Computed values

r2SCAN+rVV10 predicts that β-Si3N4(0001) with 6.0 NH2 and 6.0 NH per nm², after replacing 2.0 NH2 per nm² by Cl (periodic surface cell, 1.50 nm² in area) (remark: from a provisional projection) has an ICOHP(Cl-Si), mean for added Cl bonded to 1 Si of -6.95 eV and a mean Cl-Si bond order (ICOBI) for added Cl bonded to 1 Si of 0.78.
r2SCAN+rVV10 gives H-passivated Si(110) slab, one H per top Si atom, with 1.6 HCl per square nanometre adsorbed on it (periodic surface cell, 1.25 nm² in area) (remark: a rebuilt layer, which a real surface needn't reach; from a provisional projection) an ICOHP(Cl-Si), mean for added Cl bonded to 1 Si of -7.16 eV and a mean Cl-Si bond order (ICOBI) for added Cl bonded to 1 Si of 0.89.
r2SCAN+rVV10 gives amorphous SiO2 with OH (rearranged, 5.5 HCl adsorbed per nm²) (periodic surface cell, 1.45 nm² in area) (remark: a rebuilt layer, which a real surface needn't reach; from a provisional projection; one patch of a glass that a learned potential made) an ICOHP(Cl-Si), mean for added Cl bonded to 1 Si of -8.12 eV and a mean Cl-Si bond order (ICOBI) for added Cl bonded to 1 Si of 0.91.
r2SCAN+rVV10 predicts that an otherwise bare NiSi(010) slab (Pnma, with b the smallest lattice parameter) carrying 0.9 Cl adatoms per nm² (periodic surface cell, 1.13 nm² in area) (remark: from a provisional projection; the starting surface has a lower form) has an ICOHP(Cl-Si), mean for added Cl bonded to 1 Si of -6.62 eV and a mean Cl-Si bond order (ICOBI) for added Cl bonded to 1 Si of 0.81.
r2SCAN+rVV10 predicts that Si0.5Ge0.5(100)-(2×1), one H per dimer atom, with 0.8 HCl nm⁻² adsorbed (periodic surface cell, 1.23 nm² in area) (remark: a rebuilt layer, which a real surface needn't reach; from a provisional projection; one random arrangement of the alloy) has an ICOHP(Cl-Si), mean for added Cl bonded to 1 Si of -6.94 eV and a mean Cl-Si bond order (ICOBI) for added Cl bonded to 1 Si of 0.88.